Computed values

Crystal; Symmetry; System; Functional; Remark; Magnetization M [μB per atom]; experimental value
PtSn2VS8; P2/m; -; HSE03; doubtful: the run may have ended in a false, metastable or unconverged electronic or spin state; 0.1; -
AlMn3B4; Pmmm; -; PBEsol; -; 0.3; -
Cu5Mn; Amm2; -; HSE06; not the ground state; 0.7; -
GaMnNi2; I4/mmm; -; PBEsol; -; 1.0; GaMnNi2 (martensite): saturation moment per atom 1 μB (approximate, read from composition map)
Ni4PdFe; C2/m; -; MVS; -; 1.0; -
Dy2CuGa; P4/mmm; -2.25% uniaxial strain along [001], other dimensions held; HISS; not the ground state; 2.6; -
Pd3V; P63/mmc; +1.5% biaxial strain in the (0001) plane, other dimensions held; PBEsol; -; 0.3; -
Cu3FeHf4; P4/mmm; -; LDA; -; 0.1; -
SnCrO2; P63/mmc; spins up-down-up-down; r²SCAN; -; 0.0; -
RhCo3Ir2; Pmm2; -; PBEsol; doubtful: two programs disagree under PBEsol; 0.8; -
Fe2Pr2O3Se2; I4/mmm; -; PBEsol+SOC; -; 1.2; -
RuCeAsO; P4/nmm; -; MS1; -; 0.2; -
Cr3As2O8; P-1; -; r2SCAN+rVV10; not the ground state; 0.9; -
AgNi2Pd4Co; P4mm; on the lattice of CoPd4Ni2Cu; r²SCAN; -; 0.6; -
ReBaF6; R-3; -; LDA; -; 0.4; -
Al3FeRu4; P4/mmm; -0.75% uniaxial strain along [001]; MS-PBEl; -; 0.0; -
Ni3Co4Ag; P3m1; -2.25% biaxial strain in the (0001) plane, other dimensions held; BEEF-vdW; -; 1.0; -
CrBrI2; Ama2; -; PBEsol+SOC; not the ground state; 0.8; -
L21 AlCo2Nb; -; spins parallel; LDA; -; 0.4; AlCo2Nb (L2_1, Fm-3m): saturation moment per atom 0.338 μB
Ti7Te; Fm-3m; on the lattice of Zr7Te; PBEsol; -; 0.1; -
MnCu2SiS3Se; Cm; -; r2SCAN0; -; 0.6; -
Ta4TiCrFe2; P4/mmm; -; LDA; -; 0.0; -
β-chromium phosphate; -; spins alternating (010) planes; optB88-vdW; -; 0.0; -
Fe4LuBaO7; I-4; -; r²SCAN; -; 1.3; -
NpCuPO; P4/nmm; +1.6% uniaxial strain along [001]; HSE06; -; 0.8; -
Co2Pt; Cmcm; -3.6% uniaxial strain along [100], other dimensions held; r2SCAN+rVV10; -; 1.4; -
FeCo2Al4; I4/mmm; -; r2SCAN-L; -; 0.0; -
Y3Co7Cu2; R-3m; -; HSE06; -; 1.0; -
Al4CuMn3; Pmmm; -1.2% biaxial strain in the (001) plane; BLYP; -; 0.6; -
Pd2Co5W; Fmmm; -; PBEsol; doubtful; 0.7; -
GaV3O8; Cm; spins alternating (010) planes; r²SCAN; -; 0.0; -
NiPt2Fe; P4/mmm; -; LDA; -; 0.9; -